DFT results

* orthorhombic O5SeY2 (Aem2): r2SCAN+D3(BJ) ρ 4.911 g/cm^3, average nearest-neighbor distance 1.916 Å, unit-cell edge length a 10.67 Å, b-axis lattice constant 15.87 Å, c-axis lattice parameter 5.380 Å, average Y-site bond length (first coordination sphere) 2.177 Å
* tetragonal AuFeRh (P4/nmm): GGA-PBEsol ρ 13.98 g/cm^3, average nearest-neighbor distance 2.616 Å, unit-cell edge length a 2.727 Å, c-axis lattice parameter 11.36 Å, average of the 12 shortest interatomic distances from the Au site 2.808 Å
* tetragonal AuNb2 (I4/mcm): r2SCAN meta-GGA (remark: doubtful: two programs disagree under PBEsol) ρ 11.55 g/cm^3, c-axis lattice parameter 5.223 Å
* triclinic C16H16N2Se4 (P-1): r2SCAN+D3(BJ) ρ 2.166 g/cm^3, average nearest-neighbor distance 1.216 Å, unit-cell edge length a 6.188 Å, b-axis lattice constant 7.719 Å, c-axis lattice parameter 9.298 Å, average Se-site bond length (first coordination sphere) 1.875 Å
* trigonal CaCoO6Ru (P-31m): GGA-PBEsol ρ 4.631 g/cm^3, average nearest-neighbor distance 1.925 Å, unit-cell edge length a 5.019 Å, c-axis lattice parameter 9.733 Å, average of the 6 shortest interatomic distances from the Ca site 2.366 Å
* tetragonal AgAl3Pr (I4mm): GGA-PBEsol ρ 5.467 g/cm^3, average nearest-neighbor distance 2.653 Å, unit-cell edge length a 4.256 Å, c-axis lattice parameter 11.06 Å, average of the 16 shortest interatomic distances from the Pr site 3.377 Å
* monoclinic C7H4Cl2O (P21), at a pressure of 4 GPa: r2SCAN+D3(BJ) ρ 2.055 g/cm^3, average nearest-neighbor distance 1.247 Å, distance from chlorine to the closest atom in its first coordination shell 1.707 Å, first-shell Cl bond distance (max.) 1.711 Å, ΔV/V0 -17.46 %
* cubic InNiSe8Ti4 (F-43m): GGA-PBEsol ρ 5.637 g/cm^3, average nearest-neighbor distance 2.438 Å, unit-cell edge length a 10.55 Å, average of the 6 shortest interatomic distances from the Ti site 2.589 Å
* monoclinic As6La5Lu (C2/m): r2SCAN meta-GGA ρ 6.378 g/cm^3, average nearest-neighbor distance 3.007 Å, unit-cell edge length a 7.493 Å, b-axis lattice constant 12.98 Å, c-axis lattice parameter 7.493 Å, β (conventional cell) 109.5 deg
* monoclinic OsSe4 (C2/m): r2SCAN meta-GGA ρ 7.630 g/cm^3, average nearest-neighbor distance 2.438 Å, unit-cell edge length a 11.86 Å, b-axis lattice constant 3.836 Å, c-axis lattice parameter 4.954 Å, β (conventional cell) 102.1 deg
* Ag4Co (Ibam): GGA-PBEsol ρ 10.28 g/cm^3, average nearest-neighbor distance 2.587 Å, unit-cell edge length a 5.451 Å, b-axis lattice constant 12.45 Å, c-axis lattice parameter 4.672 Å, average of the 2 shortest interatomic distances from the Ag site 2.650 Å
* orthorhombic AlAsBiP (Pmm2): r2SCAN meta-GGA ρ 5.237 g/cm^3, average nearest-neighbor distance 2.564 Å, unit-cell edge length a 4.041 Å, b-axis lattice constant 4.081 Å, c-axis lattice parameter 13.14 Å, average of the 4 shortest interatomic distances from the Bi site 2.800 Å
* tetragonal FeMg2NPd (P4/mmm): GGA-PBEsol ρ 5.754 g/cm^3, average nearest-neighbor distance 2.116 Å, unit-cell edge length a 4.304 Å, c-axis lattice parameter 3.503 Å, average of the 2 shortest interatomic distances from the Mg site 2.152 Å
* AsF3 (Ama2): HSE06+D3 ρ 3.196 g/cm^3, average nearest-neighbor distance 1.748 Å, unit-cell edge length a 7.195 Å
* rhombohedral BaCa3Cu2Rh6 (R3m): r2SCAN meta-GGA ρ 7.741 g/cm^3, average nearest-neighbor distance 2.762 Å, unit-cell edge length a 5.401 Å, c-axis lattice parameter 25.53 Å, average of the 12 shortest interatomic distances from the Rh site 2.899 Å
* monoclinic InNi2 (C2/m): GGA-PBEsol ρ 9.498 g/cm^3, average nearest-neighbor distance 2.462 Å, unit-cell edge length a 9.011 Å, b-axis lattice constant 3.727 Å, c-axis lattice parameter 5.292 Å, β (conventional cell) 114.0 deg